DFT results

* Sc3AlO6 (R-3): Boltzmann equation in r2SCAN relative coherence contribution to the lattice thermal conductivity at 600 K (BTE, r2SCAN) 14.00 %, κL anisotropy (max/min) at 600 K from the r²SCAN phonon BTE 1.15, minimum over directions of the lattice thermal conductivity κl at 600 K from r2SCAN Boltzmann transport 7.43 W/m-K, r2SCAN BTE mode-averaged phonon linewidth normalized by frequency at 600 K 2.70 %, mean phonon thermal conductivity at 600 K calculated with the r2SCAN functional 8.16 W/m-K
* La₂SiP (Cmcm): Boltzmann equation in r2SCAN relative coherence contribution to the lattice thermal conductivity at 600 K (BTE, r2SCAN) 2.36 %, r2SCAN BTE mode-averaged phonon linewidth normalized by frequency at 600 K 2.34 %
* Ga₂Si₂O₇ (P2₁/c): Boltzmann equation in r2SCAN relative coherence contribution to the lattice thermal conductivity at 600 K (BTE, r2SCAN) 12.77 %, κL anisotropy (max/min) at 600 K from the r²SCAN phonon BTE 1.30, minimum over directions of the lattice thermal conductivity κl at 600 K from r2SCAN Boltzmann transport 4.29 W/m-K, r2SCAN BTE mode-averaged phonon linewidth normalized by frequency at 600 K 3.30 %, mean phonon thermal conductivity at 600 K calculated with the r2SCAN functional 5.01 W/m-K